crystal; space group; case; theory; remark; result; expt.
BiKCl6; R-3m, #166; -; HSE06; -; volume 35.1 Å³/atom; -
Ga3Y; Pm-3m, #221; -3% biaxial (001) strain at constant perpendicular cell length; r2SCAN; -; "mean distance to the nearest neighbour 2.912 Å; shortest distance from Ga to its first shell of neighbours 2.912 Å; longest distance from Ga to its first shell of neighbours 2.957 Å"; -
Zn4Sn2SSe5; Cm, #8; -; HSE06; -; "density 4.938 g/cm³; mean distance to the nearest neighbour 2.475 Å; lattice constant a 13.37 Å; lattice constant b 4.058 Å; lattice constant c 11.95 Å; β of the conventional cell 106.1 °"; -
Sc6TeS4; C2/m, #12; -; BEEF-vdW; -; calculated band gap 0.00 eV; -
ZrHfCd2N4; P2/m, #10; at the lattice parameters of Mg2HfZrN4; PBEsol; doubtful; hole mass (harmonic mean over directions) 0.578 m_e; -
BaRhO6Br; P312; -; r2SCAN; doubtful: two programs disagree under PBEsol; mean electron mass 2.02 m_e; -
NiPt2Fe; P4/mmm, #123; biaxial ε_∥ = +0.75%, (001) plane; r2SCAN; -; strain normal to the (001) plane -0.874 %; -
Ga2In4P5As; P3m1, #156; under uniaxial strain of +3% in the [1-100] direction; GW (G0W0@HSE06); -; calculated band gap 0.95 eV; -
Ga6InP7; I-4m2, #119; biaxial ε_∥ = -1%, (110) plane; PET-OMat-S (machine-learned potential); -; "energy relative to the unstrained cell 1.714 meV/atom; mean in-plane stress, positive in tension -1.266 GPa"; -
Cr2TaZrC4; P2/m; on the lattice of Cr2TaNbC4; PBEsol; -; bulk modulus 298 GPa; -
SnMg2O4; I-42d, #122; -; PBEsol; doubtful; hole mass (harmonic mean over directions) 2.721 m_e; -
BaSiP2O8; C2/m, #12; biaxial ε_∥ = -1.6%, (001) plane; HSE06; -; "lattice constant a 7.839 Å; lattice constant b 4.875 Å; lattice constant c 7.730 Å; density 4.008 g/cm³; mean distance to the nearest neighbour 1.637 Å; shortest distance from Ba to its first shell of neighbours 2.745 Å"; -
Al2NP; R3m; -; TM; -; energy of formation -0.64 eV/atom; -
GdNi2Ge2; I4/mmm; -; PBEsol; -; "density 8.825 g/cm³; mean distance to the nearest neighbour 2.489 Å; lattice constant a 4.032 Å; lattice constant c 9.718 Å; mean distance from the Ni site to its 4 nearest neighbours 2.333 Å"; a = 4.063, c = 9.783 Å (CeAl2Ga2 type)
PtMo3S4Te4; P2/m, #10; -; r²SCAN+rVV10; -; density of states within about 0.4 eV of the Fermi level 0.398 states/eV per atom; -
Zn2FeMn; I4/mmm, #139; at 3 GPa; PBEsol; -; volume 12.0 Å³/atom; -
AlZn3Sr2; P-6m2, #187; biaxial ε_∥ = -1%, (11-20) plane; WC; -; calculated band gap 0.00 eV; -
AlCu3Ni3Rh; R3m, #160; -; PET-OMat-S (machine-learned potential); -; lowest optical phonon at the zone centre (negative if imaginary) 93.41 cm⁻¹; -
In7GaAs4Bi4; Pm; -0.5% uniaxial strain along [010]; r2SCAN; -; volume 32.4 Å³/atom; -
oxammite (C2H10N2O5); -; -; vdW-DF2; -; mean electron mass 1.75 m_e; -
Zr2TiS5Se; Cm, #8; -; HSE06+D3; -; "density 3.858 g/cm³; mean distance to the nearest neighbour 2.494 Å; lattice constant a 13.54 Å; lattice constant b 3.599 Å; lattice constant c 8.657 Å; β of the conventional cell 106.6 °"; -
InAuGeS4; I-4, #82; -; MACE-MPA-0+D3(BJ) (machine-learned potential); -; "shear modulus (Hill average) 7.93 GPa; Young's modulus (Hill average) 22.39 GPa; elastic constant C11 54.07 GPa; elastic constant C12 28.03 GPa; elastic constant C13 42.96 GPa; elastic constant C33 61.18 GPa"; -
AlIn5N3P3; P3m1, #156; -; r2SCAN; -; volume 19.4 Å³/atom; -
V3GeN; Cmcm; -; PBEsol; -; "lattice constant a 2.990 Å; lattice constant b 10.00 Å; lattice constant c 7.724 Å; density 6.884 g/cm³; mean distance to the nearest neighbour 2.089 Å"; -